Computed values

PBE+D3(BJ) run on MgCu2Se2 (P-4m2) finished: ΔHf = -0.35 eV atom⁻¹